- TiV2O4 in Fd-3m: r2SCAN+U mean Bader charge on titanium atoms 2.24 e, mean Bader charge on vanadium atoms 1.56 e, mean Bader charge on oxygen atoms -1.34 e
- LuCrO<sub>4</sub>Cl in No. 12: r2SCAN mean Bader charge on lutetium atoms 2.27 e, mean Bader charge on chromium atoms 2.23 e, mean Bader charge on chlorine atoms -0.70 e, mean Bader charge on oxygen atoms -0.95 e